Simulation summary

PBEsol gives S substituting for Ir at the Σ3 (112)[1-10] symmetric tilt grain boundary in CsCl-type IrAl (one solute atom per 0.88 nm²) (remark: not checked against measurements) an E_seg,min (from a substitutional site in bulk IrAl, negative if bound) of -1.00 eV.